Calculations on AgPtTi$_{2}$ [#123] with MACE-MPA-0 (machine-learned potential) yield an elastic tensor component C$_{44}$ of 65.81 GPa, a Poisson's ratio (Voigt–Reuss–Hill average) of 0.388, a longitudinal sound speed in the polycrystalline material of 4.415 km/s, a v$_{t}$ (polycrystal) of 1.891 km/s and a θ$_{D}$ from the mean sound velocity of 250.9 K.
With r2SCAN, we obtain for Mn2VAl3 [P4/mmm] a N(E) within ~0.2 eV of E$_{F}$ of 0.509 states/eV per atom, a DOS spin polarization near E$_{F}$ of -34.68 %, an arithmetic mean of the Voigt and Reuss shear moduli of 91.88 GPa, a VRH Young's modulus of 223.9 GPa, an elastic tensor component C$_{11}$ of 314.8 GPa and an elastic tensor component C$_{12}$ of 12.46 GPa.
With vdW-DF-cx, we obtain for HfMoSe3Te [#156] a heat of formation of -0.75 eV/atom.
Calculations on AlZn$_{4}$Sc [#216] with HSE06 yield a lowest ω$_{opt}$(Γ) (< 0 if imaginary) of 71.87 cm⁻¹.